Simulation summary

The (121) surface of Magnéli phase V5O9 [P-1] was studied in r2SCAN+U, where its surface energy equals 0.90 J/m².
Within DFT-r2SCAN, a neutral C vacancy in Hf2Nb2C3 [C2/m] is found to have a change of the net moment by a vacancy of 0.00 μB.
Within DFT-r2SCAN, CaB6O10 [P2_1/c] is found to have a shear modulus of 40 GPa and a Young's modulus of 101 GPa.
Within DFT-r2SCAN, a (301) slab of Al7Ti8NbN16 [P-1] is found to have a surface energy of 1.50 J/m².
Within DFT-r2SCAN, Co47Ga16Sn [Fmm2] is found to have a largest atomic moment of 2.18 μB, a magnetisation of 1.21 T, a size of the spin polarisation at Fermi level of 51 % and a lead of parallel spins over the best other order of 45 meV per magnetic atom.
Within DFT-r2SCAN, AuCd-type MoPt is found to have a shear modulus of 149 GPa and a Young's modulus of 383 GPa.
Within DFT-r2SCAN, a (110) slab of In5As3S3 [Pmm2] (remark: on (110), C next to In, H to S) is found to have an energy of CH4's fragments side by side in r2SCAN of 0.25 eV.
foordite SnNb2O6 was studied in HSE06 (on a learned potential's structures, which DFT didn't relax again where its forces were small, with any size correction from that potential's own relaxations, and in HSE06's lattice), where its migration barrier for interstitial Cu along the easiest path, by HSE06 equals 0.375 eV.